{"formula": "Sn5Ge4Pb3", "sg": "Cm", "xc": "N12", "enthalpy of formation [eV/atom]": 0.22}
{"formula": "In2RhZn", "sg": "P4/mmm", "xc": "optB86b-vdW", "remark": "doubtful: it includes the strain energy of another functional's geometry", "enthalpy of formation [eV/atom]": -0.07}
{"formula": "In2B3As2Sb3", "sg": "R3m", "xc": "SG4", "enthalpy of formation [eV/atom]": 0.30}
{"formula": "PdZn4Sr", "sg": "P-6m2", "xc": "DFT-PBEsol", "enthalpy of formation [eV/atom]": -0.35}